DFT results

hexagonal Hf$_2$S (dihafnium sulfide) (P6$_3$/mmc, hexagonal), -1.6% uniaxial strain along [1-100] by r2SCAN → calculated electronic band gap 0.00 eV